r2SCAN+rVV10 gives Ba2Mn2Bi2O [P63/mmc, hexagonal] (600 K) a lattice thermal conductivity along the a axis of 1.7 W/m-K, a lattice thermal conductivity κl in the b direction of 1.7 W/m-K and a κL along c of 1.5 W/m-K.

r²SCAN predicts that Ba2Ge [Pnma, orthorhombic] (600 K) has a lattice thermal conductivity along the a axis of 0.46 W/m-K, a lattice thermal conductivity κl in the b direction of 0.46 W/m-K and a κL along c of 0.48 W/m-K.

r²SCAN predicts that 8H-ZnS (300 K) has a lattice thermal conductivity of 29 W/m-K, a kL (no isotope scattering) of 31 W/m-K, a κph with boundary scattering for 100 nm grains of 8.9 W/m-K, a lattice thermal diffusivity of 15 mm²/s, a CV of 1.91 MJ/(m³ K) and a heat-capacity-weighted anharmonic linewidth-to-frequency ratio in percent of 1.8. As measured, ZnS (cubic, F-43m) has a thermal conductivity of 27 W/(m K) (single crystal, undoped).

r²SCAN gives Cu2ZnSiTeS3 [Cm, monoclinic] (300 K) a lattice thermal conductivity of 5.6 W/m-K, a kL (no isotope scattering) of 5.7 W/m-K, a κph with boundary scattering for 100 nm grains of 2.4 W/m-K, a lattice thermal diffusivity of 3.0 mm²/s, a CV of 1.88 MJ/(m³ K) and a heat-capacity-weighted anharmonic linewidth-to-frequency ratio in percent of 2.9.